formula; case; method; remark; isotropic As-75 hyperfine coupling of the atom with the most spin (charge state 0) [MHz]
As on Si's site near the interface of SiO2 on Si3N4; 1.1 Å into the amorphous SiO2 from interface 2, at a site bonded to 1 N + 3 O; hybrid DFT (HSE06); "one site in one model; this method missed its lab check"; 3701.5